Formula & Case & Functional & Remark & Energy change of reaction from isolated reactants to adsorbed products [eV] \\
\hline
bare TiN(100) & reaction NMe3 → C3H8N* + H* (by C-H scission, with the H going to the surface's N; NMe3 = trimethylamine), 1.16 nm² cell & optB88-vdW//r²SCAN+rVV10 & not checked against measurements & 0.39 \\